Calculated properties

crystal  space group  functional  remark  result
Cl₄Np  I4₁/amd, #141  r2SCAN  -  modulus of rigidity (G) 16 GPa; elastic modulus (E) 42 GPa
NiPtS₂  P4₂/m, #84  PBE  -  formation energy -0.37 eV per atom
MnN₄V₃  Pm3̄m, #221  r2SCAN  the magnetic order is undecided  maximum on-site magnetic moment 3.11 Bohr magnetons; magnetization 0.00 T; Fermi-level spin polarization magnitude 0.0 %; energy of the lowest non-ferromagnetic order relative to the ferromagnetic state -94 meV per magnetic atom
F₅FeH₂  C2/c, #15  r2SCAN  -  maximum on-site magnetic moment 4.00 Bohr magnetons; magnetization 0.00 T; energy of the lowest non-ferromagnetic order relative to the ferromagnetic state -132 meV per magnetic atom